Calculated properties

Formula, Case, Functional, Remark, O 1s BE shift (initial state only) vs. mean O BE of the defect-free film [eV], Defect-induced initial-state shift in the O 1s binding energy of the same atom [eV]
am-InGaZnO4, "O atom (bonded to 2 In and 1 Ga; 3.42 Å from the defect) at an O vacancy holding two H (charge +2; as one H on metal and a hydroxyl; the missing O was bonded to 1 In and 2 Ga; nearest metals Ga at 1.9 Å, Ga at 2.1 Å, In at 2.3 Å, Zn at 2.9 Å and Zn at 3.1 Å)", r²SCAN, "not checked against measurements; a learned potential made the glass; includes a lasting rearrangement of the glass; without the cell's charged background, about 0.2 eV higher per unit of positive charge; with the core hole its sign may differ", -0.21, 0.37